{"compound": "ZrTiCoPd(110)", "space_group": "P4mm", "system": "film thickness 6.3 Å", "method": "HSE06 hybrid DFT", "density of electronic states g(E) within roughly 0.2 eV on either side of the Fermi level [states/eV per atom]": 0.672}
{"compound": "AuCu5", "space_group": "Cmmm", "method": "r2SCAN+SOC", "density of electronic states g(E) within roughly 0.2 eV on either side of the Fermi level [states/eV per atom]": 0.287}
{"compound": "NiPtBi₂", "space_group": "P-3m1", "method": "DFT (PBEsol)", "density of electronic states g(E) within roughly 0.2 eV on either side of the Fermi level [states/eV per atom]": 0.543, "⟨vF⟩ [10⁵ m/s]": 7.436, "Voigt–Reuss–Hill shear modulus [GPa]": 37.16, "aggregate Young's modulus Y (VRH) [GPa]": 100.4, "stiffness matrix element C11 [GPa]": 151.8, "stiffness matrix element C12 [GPa]": 89.66}
{"compound": "NbNi₂Al(10-10)", "space_group": "P6₃/mmc", "system": "film thickness 10.4 Å", "method": "v2-sregTM", "density of electronic states g(E) within roughly 0.2 eV on either side of the Fermi level [states/eV per atom]": 0.903}
{"compound": "TaIrSi", "space_group": "Pnma", "system": "(001) surface, 14.5 Å film", "method": "TASK", "density of electronic states g(E) within roughly 0.2 eV on either side of the Fermi level [states/eV per atom]": 0.512}
{"compound": "MoCo₂(10-10)", "space_group": "P6₃/mmc", "system": "film thickness 12.0 Å", "method": "HSE06 hybrid DFT", "density of electronic states g(E) within roughly 0.2 eV on either side of the Fermi level [states/eV per atom]": 0.396, "spin polarization near the Fermi level [%]": -9.84, "largest atomic spin magnetic moment [μB]": 2.199}
{"compound": "Ca₂PtP(010)", "space_group": "Amm2", "system": "film thickness 4.3 Å", "method": "HISS", "density of electronic states g(E) within roughly 0.2 eV on either side of the Fermi level [states/eV per atom]": 0.739}
{"compound": "Ce₂Pd₂Cd", "system": "(100) slab, approx. thickness 12 Å, La instead of the outermost Ce", "method": "BEEF-vdW", "density of electronic states g(E) within roughly 0.2 eV on either side of the Fermi level [states/eV per atom]": 1.949, "spin polarization near the Fermi level [%]": 51.72, "largest atomic spin magnetic moment [μB]": 0.755}